First-principles data

With ωB97M-V/SMD//B3LYP-D4, we obtain for TS2 of the aqueous SiF₃-OSi(OH)₃ + H2O reaction assisted by NH₃ (Si–O cleavage, cluster model of SiO₂) (3 further explicit waters, etchant at 1 mol/L, associative path; at this point: 2 H transfers) a WBI(Si–O_leaving) of 0.69, an intrinsic atomic orbital partial charge on the central silicon atom of 2.02 e and an IAO charge on the leaving O of -1.03 e.

With HISS, we obtain for N on O's site in amorphous Ga2O3 (at an O site originally bonded to Ga at 1.82 Å, Ga at 1.91 Å, Ga at 1.95 Å, Fermi level at the conduction band minimum, against ½N2 and ½O2) (remark: a learned potential made the glass; not checked against measurements, and a related check on crystals missed; one site in one model) an energy required to form the defect in charge state +1 of 7.35 eV and an energy required to form the defect in charge state -1 of 3.49 eV.

Calculations on H_i in amorphous InGaZnO₄ (charge state -1, H forms a hydroxyl on an O with two Zn neighbours (2.02, 2.06 Å) and one In (2.22 Å), nearest other O 1.95 Å from H) with DFT-r2SCAN (remark: a learned potential made the glass; this method's wavenumbers just missed their lab check) yield a harmonic vibrational frequency of the O-H stretch of 3559 cm^-1, an oxygen–hydrogen bond length of 0.973 angstrom and a Bader atomic charge of H of 0.59 e.

Calculations on HfO₂:Y (Pca2₁, 6.25% cation-site substitution, 1.56% of O sites vacant for charge balance) ((001) film, +2% epitaxial strain, one Hf₃₀Y₂O₆₃ SQS supercell) with r²SCAN+rVV10 (remark: not checked against measurements) yield a one third of the trace of the static dielectric tensor at fixed strain of 23.3, a static dielectric constant normal to the film at fixed strain of 24.0, a direction-averaged optical permittivity of 4.65, an εaa(0) at fixed strain, a being the long axis of 20.0, a static dielectric constant along b at fixed strain of 25.9 and a polar-axis (c) static dielectric constant, strain-clamped of 24.0.

Calculations on the reaction Ru(EtCp)2 → C14H17Ru* + H* (by C-H scission, and then H2O leaves to the gas; Ru(EtCp)2 = bis(ethylcyclopentadienyl)ruthenium) at a full inhibitor layer of aniline (bound by aniline + OH* → C6H6N* + H2O; 3.6 per nm²), less one molecule per cell, on wurtzite CoO(0001) with 5.7 bridging OH per nm² (a model of native cobalt oxide) (1.40 nm² periodic slab model) with r²SCAN+rVV10 (remark: an unconfirmed saddle; the reference layer relaxed to a lower form) yield a transition-state H–O distance (reacting atoms) of 1.21 angstrom, a transition-state C–Co distance (reacting atoms) of 2.17 angstrom and a transition-state C–H distance (reacting atoms) of 1.45 angstrom.

Calculations on an O atom (bonded to 4 In; 3.80 Å from the defect) at interstitial H (charge +1; as a hydroxyl; nearest metals In at 2.7 Å, In at 2.8 Å, In at 2.8 Å, Ga at 3.0 Å and In at 3.2 Å) in amorphous InGaO_x (In/Ga = 3/1) with LAK on r²SCAN geometries (remark: such values missed their lab check; a learned potential made the glass; includes a lasting rearrangement of the glass) yield an oxygen-17 quadrupolar coupling C_Q of 2.14 MHz.

With rev-vdW-DF2, we obtain for Al(CH₃CH(CH₂)CH₃)Br₂ adsorbed at the (110) face of Al₃Ti with Al termination (remark: this method missed its lab check) an adsorption energy E_ads (negative = bound) of -2.01 eV and a formation energy taking Al(s), HBr(g), CH₄(g) and H₂(g) as the reference states of -1.61 eV.

With optB88-vdW//r²SCAN+rVV10, we obtain for MoO2Cl2 adsorbed on a full inhibitor layer of bis(dimethylamino)dimethylsilane (bound by SiMe2(NMe2)2 + H* → SiC4H12N* + C2H7N; 0.7 per nm²) on methylated amorphous SiO₂ with 2.8 × 10¹⁴ Si-CH₃/cm² and 1.4 × 10¹⁴ OH/cm² (SiOCH model) (1.45 nm² periodic slab model) (remark: not checked against measurements; one patch of a glass that a learned potential made; the slab may have a lower form) a molecular adsorption energy, E(surface + molecule) − E(surface) − E(molecule) of -0.64 eV.

With DFT-r2SCAN, we obtain for a Si dangling bond (backed by two N and one O) with B in place of the Si near the interface of Si4O5N2 on Si(001) (1.9 Å into the a-Si₄O₅N₂ from interface 1) (remark: one site in one model; shallow levels aren't counted) a single stable charge state over the full range of EF in the Si gap of 0.00 e.

Calculations on Hf₀.₅Zr₀.₅O₂:Y (Pca2₁, 6.25% cation-site substitution, 1.56% of O sites vacant for charge balance) (0% biaxial strain relative to the polar phase's (111) plane, lowest-energy orientation for this phase, one Hf₁₅Zr₁₅Y₂O₆₃ SQS cell) with r²SCAN+rVV10 (remark: not checked against measurements) yield an energy relative to the polar orthorhombic Pca2_1 film of 0.0 meV per formula unit.

With r²SCAN+rVV10, we obtain for the reaction RuO3(OH)* + H2 → (RuO3(OH)·H2)* (with its H-H bond parted) on amorphous Al2O3 with 7.2 OH per nm², carrying the product of O-H* + RuO4 → O-RuO3(OH)* (1.11 nm² periodic slab model) (remark: one patch of a glass that a learned potential made; the slab has a lower form) a H-O distance at the transition state (a bond that the reaction forms, shorter of two) of 1.79 Å, a H-O distance at the transition state (a bond that the reaction forms, longer of two) of 1.83 Å, an interatomic H–H distance at the TS for a bond that breaks of 0.78 angstrom, a lower bound on the imaginary frequency along the reaction coordinate at the transition state of 407 cm^-1 and a zero-point correction to the TS energy referenced to the separated reactants of 0.09 eV.

Calculations on the reaction H(g) → H(surface) on H-covered Ru(0001) at a coverage of 23.8 H atoms/nm², starting from the clean surface (in-plane supercell area: 0.76 nm2) with r²SCAN+rVV10 (remark: this method missed its lab check) yield a mean ΔE_rxn from zero up to this coverage of -2.68 eV.